Computed values

1. CdMg4S5 in R3m: revPBE hole effective mass (harmonic mean over directions) 0.646 m_0
2. BaCaW2O8 in I-4, at 15 GPa: GGA-PBE electron band mass 2.27 m_0